Simulation summary

Q: What does ωB97M-V/C-PCM//B3LYP-D4 give for the aqueous oxidation of the Si-H bond of Si(SiH3)3-H (a cluster model of silicon) by H2SO5 (3 further explicit waters, etchant at 1 mol/L, its parts already together, one-step oxidation) (remark: this method missed its lab check; the change with temperature is unreliable; B3LYP-D4 and ωB97M-V disagree, so the saddle may be misplaced; probably too high, as this functional overestimates saddles with a long O-O bond)?
A: The log10 of the Eyring rate per bond in s⁻¹ (80 °C, 1 mol/L of preassociated etchant) is -10.5 and the log10 of the Eyring rate per bond in s⁻¹ (130 °C, 1 mol/L of preassociated etchant) is -8.6.

Task: estimate the DLPNO-CCSD(T)/CBS//B3LYP-D4 plus ωB97M-V/SMD solvation result for Si–Si bond oxidation in SiH2(SiH3)-SiH3 (Si cluster model) by aqueous ClO⁻ (stepwise oxidation mechanism, 3 additional explicit waters, etchant concentration 1 mol/L) (remark: this method missed its lab check; the change with temperature is unreliable).
Answer: log10 of the Eyring rate per bond in s⁻¹ (80 °C, 1 mol/L of etchant) 2.0

Task: estimate the PBE0-D3(BJ)/SMD//B3LYP-D4 result for Si–Si bond oxidation in Si(SiH3)2(OH)-SiH3 (Si cluster model) by aqueous HO2⁻ (stepwise oxidation mechanism, 6 additional explicit waters, etchant concentration 1 mol/L) (remark: this method missed its lab check; the change with temperature is unreliable).
Answer: log10 of the Eyring rate per bond in s⁻¹ (80 °C, 1 mol/L of etchant) 6.0

Task: estimate the r2SCAN-D4/SMD//B3LYP-D4 result for Al-O bond scission by aqueous HF2⁻ in Al(OH)2(H2O)-OSi(OH)3 (a model cluster for Al silicate) (plus 3 explicit H2O, etchant conc. 1 M, route beginning with attachment of the incoming group to the metal) (remark: this method missed its lab check; the change with temperature is unreliable; the metal has fewer neighbors than in many solids, so may react far more easily than its film; the metal may hold too few waters; ωB97M-V's barriers on metals are below measured ones; forms with a further bridge, which can be much lower, were left out).
Answer: log10 of the Eyring rate per bond in s⁻¹ (80 °C, 1 mol/L of etchant) 5.8

Q: What does r2SCAN-D4/SMD//B3LYP-D4 give for Si-Si bond oxidation by H2O2 in water (silicon cluster model SiF3-Si(SiH3)3) (stepwise oxidation mechanism, 3 additional explicit waters, etchant concentration 1 mol/L) (remark: this method missed its lab check; the change with temperature is unreliable)?
A: The log10 of the Eyring rate per bond in s⁻¹ (80 °C, 1 mol/L of etchant) is 7.3.

Task: estimate the r2SCAN-D4/SMD//B3LYP-D4 result for Si-Ge bond breaking by OH⁻(aq) in SiGe modeled as a SiH(OH)2-GeH3 cluster (extra explicit waters: 3, etchant: 1 M, mechanism: associative) (remark: this method missed its lab check; the change with temperature is unreliable; ωB97M-V's barriers for Ge and SiGe are far above those from measured etch rates).
Answer: log10 of the Eyring rate per bond in s⁻¹ (80 °C, 1 mol/L of etchant) 5.7

Task: estimate the LC-ωPBE-D3(BJ)/SMD//B3LYP-D4 result for the H3O⁺-promoted hydrolysis of the Si–N bond of the Si3N4 model cluster Si(NHSiH3)3-NH2 in water (extra explicit waters: 3, etchant: 1 M, mechanism: associative) (remark: this method missed its lab check; the change with temperature is unreliable; ωB97M-V's Si-N barriers are far below those from measured etch rates).
Answer: log10 of the Eyring rate per bond in s⁻¹ (80 °C, 1 mol/L of etchant) 7.9 and log10 of the Eyring rate per bond in s⁻¹ (160 °C, 1 mol/L of etchant) 7.6

Task: estimate the r2SCAN-D4/SMD//B3LYP-D4 result for the attack of HF2⁻, accompanied by NH4⁺, that cleaves the Si–O bond of Si(OSiH3)2(OH)-OSiH3 (a molecular model of SiO2) in water (explicit solvation by 3 extra waters, 1 molar etchant in preassociated form, associative channel) (remark: this method missed its lab check; the change with temperature is unreliable).
Answer: log10 of the Eyring rate per bond in s⁻¹ (80 °C, 1 mol/L of preassociated etchant) 3.7

Q: What does LC-ωPBE-D3(BJ)/SMD//B3LYP-D4 give for the aqueous cleavage of the Ge-O bond of Ge(GeH3)3-OH (a cluster model of germanium) by HF2⁻ (extra explicit waters: 3, etchant: 1 M, mechanism: associative) (remark: this method missed its lab check; the change with temperature is unreliable)?
A: The log10 of the Eyring rate per bond in s⁻¹ (80 °C, 1 mol/L of etchant) is 2.9.

Q: What does LC-ωPBE-D3(BJ)/SMD//B3LYP-D4 give for the aqueous cleavage of the In-P bond of InCl2(H2O)-PH2 (a cluster model of InP) by OH⁻ (3 further explicit waters, etchant at 1 mol/L, hydrolysis) (remark: this method missed its lab check; the change with temperature is unreliable; the metal has fewer neighbors than in many solids, so may react far more easily than its film; the metal may hold too few waters; ωB97M-V's barriers on metals are below measured ones)?
A: The log10 of the Eyring rate per bond in s⁻¹ (80 °C, 1 mol/L of etchant) is -0.7.

Task: estimate the PBE0-D3(BJ)/SMD//B3LYP-D4 result for the Zr-O bond-breaking reaction in wet etching of Zr silicate by aqueous H3PO4 (cluster model Zr(OH)3-OSi(OH)3) (plus 3 explicit H2O, etchant conc. 1 M, route beginning with attachment of the incoming group to the metal) (remark: this method missed its lab check; the change with temperature is unreliable; the metal has fewer neighbors than in many solids, so may react far more easily than its film; the metal may hold too few waters; ωB97M-V's barriers on metals are below measured ones; forms with a further bridge, which can be much lower, were left out).
Answer: log10 of the Eyring rate per bond in s⁻¹ (80 °C, 1 mol/L of etchant) 5.5 and log10 of the Eyring rate per bond in s⁻¹ (160 °C, 1 mol/L of etchant) 6.8

Task: estimate the ωB97M-V/C-PCM//B3LYP-D4 result for the breaking of the Si-N bond by H2F3⁻(aq) in SiN_x modeled as the cluster Si(NH2)3-NHSiH3 (extra explicit waters: 3, etchant: 1 M, mechanism: associative) (remark: this method missed its lab check; the change with temperature is unreliable; probably overstates the barrier, as another protonated group would leave first; ωB97M-V's Si-N barriers are far below those from measured etch rates).
Answer: log10 of the Eyring rate per bond in s⁻¹ (80 °C, 1 mol/L of etchant) 6.4

Task: estimate the ωB97M-V/C-PCM//B3LYP-D4 result for the Si-C hydrolysis step in acidic wet etching of low-k OSG (modeled by the SiF3-CH3 cluster) with aqueous H3O⁺ (extra explicit waters: 4, etchant: 1 M, mechanism: associative) (remark: this method missed its lab check; the change with temperature is unreliable; probably too high, as the hydronium must stay beside the bond).
Answer: log10 of the Eyring rate per bond in s⁻¹ (80 °C, 1 mol/L of etchant) -15.9 and log10 of the Eyring rate per bond in s⁻¹ (160 °C, 1 mol/L of etchant) -12.5

Q: What does ωB97M-V/C-PCM//B3LYP-D4 give for the aqueous cleavage of the Si-H bond of Si(BH3⁻)(SiH3)(OH)-H (a cluster model of silicon with boron) by OH⁻ (extra explicit waters: 3, etchant: 1 M, mechanism: associative) (remark: this method missed its lab check; the change with temperature is unreliable; continuum solvation is poor at so high a charge)?
A: The log10 of the Eyring rate per bond in s⁻¹ (80 °C, 1 mol/L of etchant) is 0.2.

Q: What does LC-ωPBE-D3(BJ)/SMD//B3LYP-D4 give for the aqueous cleavage of the Ga-O bond of Ga(OH)2(H2O)-OZn(OH)(H2O)2 (a cluster model of an oxide of In, Ga, Zn or Sn, such as IGZO or ITO) by oxalic acid (plus 3 explicit H2O, etchant conc. 1 M, route beginning with attachment of the incoming group to the metal) (remark: this method missed its lab check; the change with temperature is unreliable; rough, as its top isn't a saddle; the metal has fewer neighbors than in many solids, so may react far more easily than its film; the metal may hold too few waters; ωB97M-V's barriers on metals are below measured ones; forms with a further bridge, which can be much lower, were left out)?
A: The log10 of the Eyring rate per bond in s⁻¹ (80 °C, 1 mol/L of etchant) is 6.8.

Task: estimate the PBE0-D3(BJ)/SMD//B3LYP-D4 result for Si–N bond cleavage by HF together with H3O⁺ in the silicon nitride cluster model Si(NH2)2(OH)-NH2 in aqueous solution (explicit solvation by 3 extra waters, 1 molar etchant in preassociated form, associative channel) (remark: this method missed its lab check; the change with temperature is unreliable; another path, with a much lower barrier, may be taken instead; ωB97M-V's Si-N barriers are far below those from measured etch rates).
Answer: log10 of the Eyring rate per bond in s⁻¹ (80 °C, 1 mol/L of preassociated etchant) 5.7

Task: estimate the ωB97M-V/C-PCM//B3LYP-D4 result for the aqueous cleavage of the Ge-O bond of Ge(OH)2F-OGe(OH)3 (a cluster model of GeO2) by HF2⁻ (3 further explicit waters, etchant at 1 mol/L, associative path) (remark: this method missed its lab check; the change with temperature is unreliable).
Answer: log10 of the Eyring rate per bond in s⁻¹ (80 °C, 1 mol/L of etchant) 6.6

Task: estimate the r2SCAN-D4/SMD//B3LYP-D4 result for the aqueous cleavage of the Si-O bond of Si(CH2Cl)(OH)2-OSiH3 (a cluster model of a low-k film or a silane's monolayer) by F⁻ (extra explicit waters: 3, etchant: 1 M, mechanism: associative) (remark: this method missed its lab check; the change with temperature is unreliable).
Answer: log10 of the Eyring rate per bond in s⁻¹ (80 °C, 1 mol/L of etchant) 3.3

Q: What does r2SCAN-D4/SMD//B3LYP-D4 give for the aqueous cleavage of the In-P bond of In(OH)2(H2O)-PH2 (a cluster model of InP) by water (no further explicit waters, etchant at 1 mol/L, hydrolysis) (remark: this method missed its lab check; the change with temperature is unreliable; a lower path may exist; the metal has fewer neighbors than in many solids, so may react far more easily than its film; the metal may hold too few waters; ωB97M-V's barriers on metals are below measured ones)?
A: The log10 of the Eyring rate per bond in s⁻¹ (80 °C, in pure water) is -4.4 and the log10 of the Eyring rate per bond in s⁻¹ (160 °C, in pure water) is -2.0.

Task: estimate the LC-ωPBE-D3(BJ)/SMD//B3LYP-D4 result for F⁻-mediated Si–Si scission of SiH2(OH)-Si(SiH3)2GeH3 (a cluster representing SiGe) in aqueous medium (extra explicit waters: 3, etchant: 1 M, mechanism: associative) (remark: this method missed its lab check; the change with temperature is unreliable).
Answer: log10 of the Eyring rate per bond in s⁻¹ (80 °C, 1 mol/L of etchant) 4.0

Q: What does DLPNO-CCSD(T)/CBS//B3LYP-D4 plus ωB97M-V/SMD solvation give for Si-Ge bond oxidation in an aqueous medium with HO2⁻ as the oxidant (SiGe represented by a SiH2(OH)-GeH3 cluster) (stepwise oxidation mechanism, 3 additional explicit waters, etchant concentration 1 mol/L) (remark: this method missed its lab check; the change with temperature is unreliable; ωB97M-V's barriers for Ge and SiGe are far above those from measured etch rates)?
A: The log10 of the Eyring rate per bond in s⁻¹ (80 °C, 1 mol/L of etchant) is 7.0.

Task: estimate the r2SCAN-D4/SMD//B3LYP-D4 result for HF-mediated In–P bond scission in the InP model cluster InCl2(H2O)-PH2 in water (plus 3 explicit H2O, etchant conc. 1 M, route beginning with attachment of the incoming group to the metal) (remark: this method missed its lab check; the change with temperature is unreliable; the metal has fewer neighbors than in many solids, so may react far more easily than its film; the metal may hold too few waters; ωB97M-V's barriers on metals are below measured ones).
Answer: log10 of the Eyring rate per bond in s⁻¹ (80 °C, 1 mol/L of etchant) 4.2

Q: What does ωB97M-V/C-PCM//B3LYP-D4 give for the aqueous cleavage of the Si-O bond of SiH2(OH)-OSiH3 (a cluster model of hydrogen silsesquioxane) by HF (3 further explicit waters, etchant at 1 mol/L, associative path) (remark: this method missed its lab check; the change with temperature is unreliable)?
A: The log10 of the Eyring rate per bond in s⁻¹ (80 °C, 1 mol/L of etchant) is 2.6.

Q: What does PBE0-D3(BJ)/SMD//B3LYP-D4 give for the aqueous oxidation of the Ge-H bond of GeH(GeH3)2-H (a cluster model of germanium) by H2O2 with F⁻ (3 additional explicit water molecules, 1 M preassociated etchant, single-step oxidation) (remark: this method missed its lab check; the change with temperature is unreliable; B3LYP-D4 and ωB97M-V disagree, so the saddle may be misplaced; ωB97M-V's barriers for Ge and SiGe are far above those from measured etch rates)?
A: The log10 of the Eyring rate per bond in s⁻¹ (80 °C, 1 mol/L of preassociated etchant) is -7.5.